Calculations on the (11-20) surface of La2Ni2GeSi [P-6m2] (4.1 Å film) with HISS yield a calculated E_gap of 0.0 eV.